First-principles data

Pb3MgSe4 (R-3m) by PET-MAD-S 1.6 (machine-learned potential) → formation energy per atom -0.85 eV per atom
tetragonal RbBaBi (P4/nmm, #129) by PBEsol → formation energy per atom -0.68 eV per atom
hexagonal Co2Mn3O8 (P6_3mc, #186) by LDA (remark: not the ground state; doubtful: it includes the strain energy of another functional's geometry) → formation energy per atom -1.69 eV per atom
tetragonal Ca2La4Pd3Pt3 (I4/mmm, #139) by r2SCAN+SOC (remark: doubtful: it includes the strain energy of another functional's geometry) → formation energy per atom -0.91 eV per atom
BeAg2TiSe4 (I-4) by PET-OMat-S (machine-learned potential) → formation energy per atom -0.59 eV per atom
BaCa2LaAu (P4/mmm) by PBEsol → formation energy per atom -0.26 eV per atom
tetragonal Ba2PdAgC (P4/mmm, #123) by SOGGA → formation energy per atom 0.01 eV per atom
orthorhombic Hf3NbPd8 (Immm, #71) by PET-MAD-S 1.6 (machine-learned potential) → formation energy per atom -0.71 eV per atom
orthorhombic TiRuPtCu (Pmmm, #47) by r2SCAN → formation energy per atom -0.53 eV per atom
cubic Al4P3N (Pm-3m, #221) by r2SCAN → formation energy per atom -0.24 eV per atom
tetragonal KClF (I4/mmm, #139) by PBEsol → formation energy per atom -1.89 eV per atom
tetragonal SrTiPd2Al (I-4m2, #119) by HSE06 → formation energy per atom -0.59 eV per atom
cubic ZrRuIrAl (F-43m, #216) by rev-vdW-DF2 → formation energy per atom -0.86 eV per atom
CsBeBrCl2 (Cc) by PBEsol → formation energy per atom -1.69 eV per atom
tetragonal CaAu2Ag2 (I4/mmm, #139) by WC (remark: doubtful: it includes the strain energy of another functional's geometry) → formation energy per atom -0.35 eV per atom
tetragonal Zn3Ga (I4/mmm, #139) by TM → formation energy per atom 0.01 eV per atom
MgZnTe2 (Pmn21) by PET-OMat-S (machine-learned potential) → formation energy per atom -0.67 eV per atom
rhombohedral V2GeO (R3m, #160) by r2SCAN → formation energy per atom -0.99 eV per atom
rhombohedral Sn7Se4Te3 (R3m, #160) by r2SCAN → formation energy per atom -0.34 eV per atom
cubic Ta6CuSn (Pm-3, #200) by SevenNet-0 (machine-learned potential) → formation energy per atom 0.02 eV per atom
orthorhombic YInSe3 (Pnma, #62) by PBEsol → formation energy per atom -1.14 eV per atom
tetragonal Pt4GeSi (P4/mmm, #123) by PET-OMat-S (machine-learned potential) → formation energy per atom -0.56 eV per atom
trigonal MgZn3Te4 (P3m1, #156) by r2SCAN → formation energy per atom -0.67 eV per atom
cubic Rb2ZnF6 (Fm-3m, #225) by PET-MAD-S 1.6 (machine-learned potential) → formation energy per atom -2.21 eV per atom
monoclinic Al4SiGe3P4 (Cm, #8) by r2SCAN+SOC → formation energy per atom -0.42 eV per atom
orthorhombic SnSi4C (Imm2, #44) by r2SCAN+SOC → formation energy per atom 0.36 eV per atom
trigonal Lu5YO9 (P31m, #157) by r2SCAN → formation energy per atom -3.80 eV per atom
orthorhombic La2RuPd (Amm2, #38) by PBEsol → formation energy per atom -0.43 eV per atom
tetragonal LaNiSiN (P4/nmm, #129) by PBEsol → formation energy per atom -1.17 eV per atom
NaAg2BiBr6 (R3) by PET-OMat-S (machine-learned potential) → formation energy per atom -0.87 eV per atom
TiSiTaC3 (Imm2) by PBEsol → formation energy per atom -0.24 eV per atom
cubic MgHfPtZn (F-43m, #216) by LDA → formation energy per atom -0.67 eV per atom